HSE06 on r2SCAN geometries run on amorphous In-Ga-Zn oxide (In:Ga:Zn = 10:1:1), O atom (bonded to 2 In and 1 Ga at 1.88 to 2.07 Å), defect-free, quenched sample 4 (remark: such values missed their lab check; a learned potential made the glass) finished: quadrupole coupling C_Q of ¹⁷O = 6.51 MHz
r2SCAN with semicore states run on amorphous mixed oxide of indium, gallium and zinc in the atomic proportions 4:2:3, O atom (bonded to 1 In, 1 Ga and 1 Zn at 1.88 to 2.11 Å), pristine structure from quench run 3 (remark: such values missed their lab check; a learned potential made the glass; the sign means little, as η is near 1) finished: quadrupole coupling C_Q of ¹⁷O = 4.07 MHz
LAK on r2SCAN geometries run on amorphous Ga2O3, O atom (bonded to 3 Ga; 3.46 Å from the defect) at interstitial H (charge -1; as a hydroxyl; nearest metals Ga at 2.4 Å, Ga at 2.6 Å, Ga at 2.7 Å, Ga at 2.8 Å and Ga at 2.9 Å) (remark: such values missed their lab check; a learned potential made the glass; metals trap two of the electrons, and in HSE06 such forms are almost never as stable as charge +1; includes a lasting rearrangement of the glass) finished: quadrupole coupling C_Q of ¹⁷O = 5.86 MHz
r²SCAN run on low-density amorphous InGaZnO4 (5.24 g/cm³), O atom (bonded to 3 In; 3.98 Å from the defect) at interstitial H (charge -1; as H on metal; nearest metals Ga at 1.6 Å, In at 2.7 Å, Ga at 2.7 Å, Ga at 2.9 Å and Zn at 2.9 Å) (remark: such values missed their lab check; a learned potential made the glass; usually not the lowest form at this charge) finished: quadrupole coupling C_Q of ¹⁷O = 5.11 MHz, field-gradient asymmetry η = 0.20
r²SCAN run on amorphous mixed oxide of indium, gallium and zinc in the atomic proportions 2:1:3, O atom (bonded to 4 In at 2.03 to 2.35 Å), pristine structure from quench run 2 (remark: such values missed their lab check; a learned potential made the glass) finished: quadrupole coupling C_Q of ¹⁷O = -1.65 MHz, field-gradient asymmetry η = 0.76
r2SCAN with semicore states run on amorphous mixed oxide of indium, gallium and zinc in the atomic proportions 1:3:6, O atom (bonded to 3 Zn at 1.89 to 1.92 Å), pristine structure from quench run 3 (remark: such values missed their lab check; a learned potential made the glass) finished: quadrupole coupling C_Q of ¹⁷O = 2.93 MHz
r²SCAN run on amorphous mixed oxide of indium, gallium and zinc in the atomic proportions 1:2:1, O atom (bonded to 1 In, 1 Ga and 1 Zn; 2.80 Å from the defect) at an O vacancy holding one H (charge +1; as H on metal; the missing O was bonded to 1 In, 2 Ga and 1 Zn; nearest metals Ga at 1.8 Å, Ga at 2.1 Å, In at 2.2 Å, Zn at 2.4 Å and Zn at 3.6 Å) (remark: such values missed their lab check; a learned potential made the glass) finished: quadrupole coupling C_Q of ¹⁷O = 4.89 MHz, field-gradient asymmetry η = 0.53
LAK on r2SCAN geometries run on a-GaZnO (Ga:Zn = 1:5), O atom (bonded to 1 Ga and 2 Zn; 3.83 Å from the defect) at an O vacancy (charge 0; the missing O was bonded to 4 Zn; nearest metals Zn at 1.6 Å, Zn at 1.7 Å, Zn at 1.7 Å, Zn at 1.9 Å and Zn at 3.7 Å) (remark: such values missed their lab check; a learned potential made the glass) finished: quadrupole coupling C_Q of ¹⁷O = -4.02 MHz
r²SCAN run on amorphous mixed oxide of indium, gallium and zinc in the atomic proportions 1:1:2, O atom (bonded to 4 In; 3.65 Å from the defect) at an O vacancy (charge 0; the missing O was bonded to 2 In and 2 Zn; nearest metals Zn at 1.7 Å, In at 1.7 Å, In at 2.3 Å, Zn at 3.0 Å and Ga at 3.5 Å) (remark: such values missed their lab check; a learned potential made the glass; the structure isn't a minimum in HSE06) finished: quadrupole coupling C_Q of ¹⁷O = -2.47 MHz, field-gradient asymmetry η = 0.13
HSE06 on r2SCAN geometries run on amorphous mixed oxide of indium, gallium and zinc in the atomic proportions 3:1:2, O atom (bonded to 2 Ga and 1 Zn; 2.79 Å from the defect) at interstitial H (charge +1; as a hydroxyl; nearest metals Zn at 2.2 Å, Ga at 2.5 Å, Ga at 2.8 Å, Zn at 2.8 Å and In at 3.0 Å) (remark: such values missed their lab check; a learned potential made the glass) finished: quadrupole coupling C_Q of ¹⁷O = 4.21 MHz
r²SCAN run on amorphous In-Ga-Zn oxide (In:Ga:Zn = 1:1:4), O atom (bonded to 1 Ga and 3 Zn at 1.92 to 2.04 Å), defect-free, quenched sample 3 (remark: such values missed their lab check; a learned potential made the glass) finished: quadrupole coupling C_Q of ¹⁷O = -2.71 MHz, field-gradient asymmetry η = 0.62
HSE06 on r2SCAN geometries run on a-InGaO (In:Ga = 2:1), O atom (bonded to 2 In and 1 Ga; 2.21 Å from the defect) at an O vacancy (charge 0; the missing O was bonded to 2 In and 1 Ga; nearest metals In at 1.5 Å, In at 1.8 Å, Ga at 1.9 Å, Ga at 3.5 Å and In at 3.6 Å) (remark: such values missed their lab check; a learned potential made the glass) finished: quadrupole coupling C_Q of ¹⁷O = -3.65 MHz
HSE06 on r2SCAN geometries run on amorphous In-Zn oxide (In:Zn = 2:1), O atom (bonded to 3 In and 1 Zn; to 4 In and 1 Zn without the defect; 3.99 Å from the defect) at an O vacancy (charge 0; the missing O was bonded to 3 In; nearest metals In at 1.7 Å, In at 1.8 Å, In at 2.8 Å, In at 3.3 Å and In at 3.7 Å) (remark: such values missed their lab check; a learned potential made the glass) finished: quadrupole coupling C_Q of ¹⁷O = 2.60 MHz
HSE06 on r2SCAN geometries run on amorphous mixed oxide of indium, gallium and zinc in the atomic proportions 5:1:3, O atom (bonded to 1 Ga and 2 Zn; 1.67 Å from the defect) at interstitial H (charge -1; as a hydroxyl; nearest metals Ga at 2.4 Å, Ga at 2.5 Å, In at 2.6 Å, Zn at 3.0 Å and In at 3.1 Å) (remark: such values missed their lab check; a learned potential made the glass; it may ionize in a larger cell; metals trap two of the electrons, and in HSE06 such forms are almost never as stable as charge +1; includes a lasting rearrangement of the glass) finished: quadrupole coupling C_Q of ¹⁷O = -3.16 MHz
HSE06 on r2SCAN geometries run on a-InZnO (In:Zn = 1:1), O atom (bonded to 3 In; 1.50 Å from the defect) at interstitial H (charge +1; as a hydroxyl; nearest metals Zn at 2.2 Å, Zn at 2.4 Å, Zn at 2.5 Å, In at 2.6 Å and In at 2.7 Å) (remark: such values missed their lab check; a learned potential made the glass; includes a lasting rearrangement of the glass) finished: quadrupole coupling C_Q of ¹⁷O = 4.20 MHz
HSE06 on r2SCAN geometries run on amorphous mixed oxide of indium, gallium and zinc in the atomic proportions 1:3:2, O atom (bonded to 2 Ga and 1 Zn at 1.86 to 1.90 Å), pristine structure from quench run 3 (remark: such values missed their lab check; a learned potential made the glass) finished: quadrupole coupling C_Q of ¹⁷O = 6.36 MHz
r²SCAN run on a-InGaO (In:Ga = 1:2), O atom (bonded to 2 In and 1 Ga; 3.50 Å from the defect) at interstitial H (charge +1; as a hydroxyl; nearest metals Ga at 2.5 Å, In at 2.6 Å, In at 2.6 Å, In at 2.9 Å and In at 2.9 Å) (remark: such values missed their lab check; a learned potential made the glass; includes a lasting rearrangement of the glass) finished: quadrupole coupling C_Q of ¹⁷O = 5.27 MHz, field-gradient asymmetry η = 0.42
LAK on r2SCAN geometries run on a-InGaO (In:Ga = 1:1), O atom (bonded to 1 In and 2 Ga; to 2 In and 2 Ga without the defect; 1.88 Å from the defect) at interstitial H (charge -1; as a hydroxyl; nearest metals In at 2.4 Å, In at 2.5 Å, Ga at 2.8 Å, In at 2.9 Å and In at 3.0 Å) (remark: such values missed their lab check; a learned potential made the glass; it may ionize in a larger cell; metals trap two of the electrons, and in HSE06 such forms are almost never as stable as charge +1; includes a lasting rearrangement of the glass) finished: quadrupole coupling C_Q of ¹⁷O = -2.45 MHz
LAK on r2SCAN geometries run on amorphous In-Ga-Zn oxide (In:Ga:Zn = 2:2:1), O atom (of a hydroxyl; neighbours Ga at 1.83 Å (which has 4 O), In at 2.16 Å (6 O); H at 1.004 Å; 1.0 Å from the defect) at interstitial H (charge +1; as a hydroxyl; nearest metals Ga at 2.3 Å, Ga at 2.5 Å, Ga at 2.6 Å, In at 2.7 Å and In at 3.5 Å) (remark: such values missed their lab check; a learned potential made the glass; includes a lasting rearrangement of the glass) finished: quadrupole coupling C_Q of ¹⁷O = 5.30 MHz, field-gradient asymmetry η = 0.72
LAK on r2SCAN geometries run on amorphous mixed oxide of indium, gallium and zinc in the atomic proportions 2:1:1, O atom (bonded to 1 In, 1 Ga and 1 Zn; to 2 In and 1 Zn without the defect; 3.89 Å from the defect) at an O vacancy holding one H (charge -1; as H on metal; the missing O was bonded to 1 In, 1 Ga and 1 Zn; nearest metals Zn at 1.9 Å, In at 2.2 Å, Ga at 2.4 Å, Ga at 3.0 Å and Ga at 3.4 Å) (remark: such values missed their lab check; a learned potential made the glass; metals trap two of the electrons, and in HSE06 such forms are almost never as stable as charge +1; includes a lasting rearrangement of the glass) finished: quadrupole coupling C_Q of ¹⁷O = 3.94 MHz
HSE06 on r2SCAN geometries run on a-GaZnO (Ga:Zn = 1:1), O atom (bonded to 3 Ga and 1 Zn; to 2 Ga and 1 Zn without the defect; 3.69 Å from the defect) at an O vacancy (charge +2; the missing O was bonded to 2 Ga and 2 Zn; nearest metals Ga at 2.5 Å, Zn at 2.6 Å, Zn at 3.0 Å, Ga at 3.1 Å and Zn at 3.1 Å) (remark: such values missed their lab check; a learned potential made the glass) finished: quadrupole coupling C_Q of ¹⁷O = -4.52 MHz
HSE06 on r2SCAN geometries run on a-GaZnO (Ga:Zn = 1:2), O atom (bonded to 1 Ga and 3 Zn at 1.83 to 2.07 Å), pristine structure from quench run 1 (remark: such values missed their lab check; a learned potential made the glass) finished: quadrupole coupling C_Q of ¹⁷O = 1.65 MHz
LAK on r2SCAN geometries run on amorphous In-Zn oxide (In:Zn = 1:5), O atom (bonded to 1 In and 3 Zn; 3.54 Å from the defect) at interstitial H (charge +1; as a hydroxyl; nearest metals Zn at 2.4 Å, In at 2.8 Å, Zn at 2.8 Å, Zn at 2.8 Å and In at 2.9 Å) (remark: such values missed their lab check; a learned potential made the glass; includes a lasting rearrangement of the glass) finished: quadrupole coupling C_Q of ¹⁷O = -2.22 MHz
HSE06 on r2SCAN geometries run on amorphous In-Ga-Zn oxide (In:Ga:Zn = 2:3:1), O atom (bonded to 2 In and 1 Ga; 3.16 Å from the defect) at interstitial H (charge -1; as a hydroxyl; nearest metals Zn at 2.4 Å, In at 2.5 Å, In at 2.5 Å, In at 2.6 Å and In at 2.9 Å) (remark: such values missed their lab check; a learned potential made the glass; metals trap two of the electrons, and in HSE06 such forms are almost never as stable as charge +1; includes a lasting rearrangement of the glass) finished: quadrupole coupling C_Q of ¹⁷O = 6.25 MHz